formula & symmetry & method & result \\
\hline
MnNiTe$_{4}$ & P2/m, no. 10 & r2SCAN+rVV10 & nearest neighbours (Ni–Te) 2.58 Å; nearest neighbours (Mn–Te) 2.70 Å \\
HfTi2Sn & Cmcm & r2SCAN & nearest neighbours (Ti–Ti) 2.81 Å; nearest neighbours (Ti–Sn) 2.90 Å; nearest neighbours (Hf–Sn) 2.91 Å \\